Crystal; Space group; Case; Method; Remark; Result
indium aluminum phosphide InAl3P4; #215; Ta_Al, atomically ordered alloy; r2SCAN with HSE06 band edges; -; "zero-phonon energy for hole capture at a centre of charge 0 1.37 eV; relaxation energy E_rel (hole capture, initial charge 0) 0.14 eV; emission FWHM at 300 K for hole capture in charge state 0 0.20 eV"
rhombohedral BaTiO3; -; Zn_i; DD-RSH-CAM; "a lower state may be missing; this method missed its lab check on levels"; "zero-phonon energy for hole capture at a centre of charge +1 3.71 eV; relaxation energy E_rel (hole capture, initial charge +1) 1.20 eV; mean phonon energy ħω for hole capture at q = +1 79 meV; lower bound to the Huang-Rhys S factor for hole capture at a centre in charge state +1 15.3; classical barrier for nonradiative hole capture in charge state +1 1.31 eV; luminescence peak if a centre of charge +1 captures a hole radiatively 2.51 eV"
Bi3SbTe6; R-3m; interstitial Ta, an ordered alloy; r2SCAN+rVV10 with HSE06 band edges; "a charge may not be stable; a lower state may be missing; this method missed its lab check on levels"; "zero-phonon energy for hole capture at a centre of charge +2 0.41 eV; relaxation energy E_rel (hole capture, initial charge +2) 0.13 eV; emission FWHM at 300 K for hole capture in charge state +2 0.19 eV"
rhombohedral LaAlO3; #167; Cl_i; r2SCAN with HSE06 band edges; "a lower state may be missing; not converged with the cell's size; the guest may have taken a host atom's site"; "zero-phonon energy for hole capture at a centre of charge -1 2.85 eV; relaxation energy E_rel (hole capture, initial charge -1) 1.72 eV; classical barrier for nonradiative hole capture in charge state -1 0.18 eV"
2H-MoS2; -; Au_Mo; DD-RSH-CAM; -; "ZPL energy for electron capture by the 0 charge state 0.70 eV; emission peak energy for radiative electron capture in charge state 0 0.66 eV"
Zn4SeS3; P-43m; interstitial Ni, an ordered alloy; DD-RSH-CAM; "a lower state may be missing; this method missed its lab check on levels"; "ZPL energy for electron capture by the +2 charge state 1.93 eV; relaxation energy for electron capture in charge state +2 0.44 eV; emission peak energy for radiative electron capture in charge state +2 1.49 eV; full width at half maximum of the emission band at 300 K for electron capture at charge +2 0.37 eV"
YAG (Y3Al5O12); -; Nb_Al, Wyckoff 16a site, 6-fold coordinated by O, mean neighbour distance 1.92 Å; r2SCAN with HSE06 band edges; -; "zero-phonon energy for hole capture at a centre of charge +1 3.94 eV; relaxation energy E_rel (hole capture, initial charge +1) 1.17 eV; mean phonon energy ħω for hole capture at q = +1 83 meV; lower bound to the Huang-Rhys S factor for hole capture at a centre in charge state +1 14.1; classical barrier for nonradiative hole capture in charge state +1 1.64 eV; emission FWHM at 300 K for hole capture in charge state +1 0.76 eV"
Pb2ZrTiO6; R3m; interstitial Ag; HSE; "a lower state may be missing; this method missed its lab check on levels"; "ZPL energy for electron capture by the +2 charge state 2.88 eV; relaxation energy for electron capture in charge state +2 1.06 eV; average phonon energy for electron capture in charge state +2 60 meV; lower limit on the Huang–Rhys factor for electron capture by a center of charge +2 17.7; configuration-coordinate crossing-point barrier for electron capture by the +2 charge state 0.78 eV; emission peak energy for radiative electron capture in charge state +2 1.82 eV"